Computed values

## PdNi3Co4 (P2/m)
DFT (PBEsol) results
mean distance from the Pd site to its 12 nearest neighbours: 2.529 Å

## Ni2Pd2CoMn (P2/m)
DFT (PBEsol) results
mean distance from the Pd site to its 12 nearest neighbours: 2.609 Å